At the r²SCAN+U level, monoclinic K2Co2O3 [C2] shows a ρ of 3.24 g/cm3.